DFT results

When SnCN2H5I2Br (No. 6) is calculated with DFT-LDA, the mean interatomic distance between iodine and its 5 nearest neighbouring atoms is 2.982 Å and the mean interatomic distance between bromine and its 5 nearest neighbouring atoms is 2.983 Å.